NiHf (Pm-3m, no. 221) (in the NiTi lattice) was studied in mBEEF, where its magnetic moment equals 0.0 μ_B/atom. Within r2SCAN, TiWCo$_{9}$Cu (R3m, no. 160) (remark: doubtful) is found to have a magnetic moment of 0.9 μ_B/atom. Within PBEsol, Hf$_{2}$MnCo$_{3}$ (R-3m, no. 166) (-0.5% equibiaxial strain in (0001)) is found to have a magnetic moment of 0.4 μ_B/atom. Within OFR2, Fe$_{2}$Ni$_{3}$Cu (P4/mmm, no. 123) is found to have a magnetic moment of 1.1 μ_B/atom. Within PBEsol, CdCr2Se4 (Fd-3m) (on the lattice of CdCr2S4) is found to have a magnetic moment of 0.9 μ_B/atom. As measured, unstrained CdCr2Se4 (spinel, Fd-3m) has a saturation moment per atom of 0.771 μB (4 K). Within r2SCAN, MgFeC$_{2}$O$_{6}$ (R-3, no. 148) is found to have a magnetic moment of 0.4 μ_B/atom. FeCoSn$_{4}$ (I422, no. 97) was studied in MVS, where its magnetic moment equals 0.4 μ_B/atom. Within r²SCAN+rVV10, RbMnSb (P4/nmm, no. 129) is found to have a magnetic moment of 0.0 μ_B/atom. Within r²SCAN-L, Fe$_{5}$Pt$_{4}$Pd (Pmmm, no. 47) (at p = 12 GPa) is found to have a magnetic moment of 1.6 μ_B/atom. NiAgPd2Au2 (P3m1) (on the lattice of NiAgPd2In2) was studied in r2SCAN, where its magnetic moment equals 0.2 μ_B/atom. Within TM, MnFeCo$_{3}$PtNi$_{2}$ (P2/m, no. 10) is found to have a magnetic moment of 1.5 μ_B/atom. Within r²SCAN+rVV10, Ba$_{2}$SrFe$_{3}$O$_{9}$ (P-3m1, no. 164) (under +1.5% shear between [11-20] and [1-100]) is found to have a magnetic moment of 0.8 μ_B/atom.